Computed values

[r2SCAN+rVV10] H-terminated Si₀.₅Ge₀.₅(100)-(2×1) with one H per dimer atom, reaction Si-H* + MgCp2 → Si-Mg(C5H5)* + CpH (ligand exchange on a hydrogen-ended surface), 1.22 nm² cell (remark: one random arrangement of the alloy): formed Mg-Si bond length in the final state (FS) = 2.55 Å